First-principles data

Calculations on C on B's site beside a vacancy of N in free-standing monolayer h-BN with DFT-HSE06 (remark: not checked against measurements) yield a pairing energy (positive if bound) for neutral defects of 2.14 eV.
Calculations on a Si atom (in ClH2Si; bonded to 2 H and Cl, and to Si of the surface) of reacted SiH2Cl2 (split into ClH2Si (on Si) and Cl (on Si)) on bare Si(100), with buckled dimers (p(2×2)) (coverage 0.85 per nm²) with HSE06 ΔSCF on r2SCAN+rVV10 geometries (remark: not checked against measurements; other products may be lower) yield a Si 2p3/2 core-level shift relative to Si bonded to 2 H and 2 Cl in gas-phase SiH2Cl2 of -2.83 eV.
Calculations on a Zr atom (bonded to 4 N, and to 2 O of the surface) of intact adsorbed Zr(NMe2)4 on Mo(110) surface with a 1/2 ML (2×1) oxygen overlayer in threefold sites (adsorbed at an areal density of 0.89/nm²) with r2SCAN+rVV10 (remark: partly dissociated, with a bond stretched by over 18%) yield a min. Zr-N bond distance of 2.07 angstrom, a d_max(Zr–N) of 2.51 angstrom, a minimum Zr–O bond distance to the substrate of 2.21 angstrom, a d_max(Zr–O) to the surface of 2.26 angstrom and a z − z(top heavy atom of the adsorbate-free surface) of 1.9 angstrom.
Calculations on Y on Hf's site next to a vacancy of O in monoclinic HfO2 in P21/c (charge 0, spin 1/2, on the O site with 3 Hf at a mean 2.08 Å, about C1 symmetry, nucleus: O with 3 Hf at 2.05 to 2.11 Å, 2.11 Å from the atom with the most spin) with r2SCAN on HSE06 geometries yield a net spin within the atom's Voronoi cell of 0.050 electrons.
With scalar-relativistic MP2, we obtain for the isolated neutral N–Sc diatomic system (lowest electronic state obtained, classical binary collision, repulsive part of the potential only, energy in the centre-of-mass frame) (remark: not checked against measurements; less sure, as one determinant describes the pair poorly; the basis may hold a barely bound electron too tightly) a transport cross section at 300 eV of 1.17 Å², a transport cross section at 1000 eV of 0.520 Å² and a transport cross section at 3000 eV of 0.207 Å².
Calculations on the Be_Ga-H_i complex in GaN (charge 0, C3v symmetry, local vibrational mode: the highest of 5, mainly a stretch of N-H) with DFT-r2SCAN yield a KE(defect H)/KE(mode) of 0.94, a fraction of the mode's kinetic energy on one N atom 1.01 Å from the defect H atom of 0.06 and a vibration angle of the defect's H atom with respect to the c-axis of 0 degrees.
Calculations on the step Al(C2H5)(ad) + H(ad) → Al(ad) + C2H6(ad) on the Al termination of Al3Ta(110) with r2SCAN+rVV10//rev-vdW-DF2 (remark: this method puts whole depositions too far uphill) yield a ΔE_rxn (species adsorbed separately) of -0.61 eV.
Calculations on the reaction Si-O + H2O → Si-OH + H-O of one molecule with one Si-O bond in a-Al2SiO5 (TS, one representative site with initial d(Si–O) = 1.6 Å and ∠Si–O–Si = 137°, attacked Si neighbors 4 O, leaving O neighbors 2 Si) with r2SCAN+rVV10 (remark: a learned potential made the glass; other bonds change too; the attacked bond doesn't fully break; a higher saddle may lie on the way) yield a net Bader charge of the silicon atom under attack of 3.23 e, a Bader charge on the leaving O atom of -1.51 e, an atoms-in-molecules (AIM) net charge of the molecule's oxygen of -1.49 e and a Bader charge q(H) of the transferred atom of 0.67 e.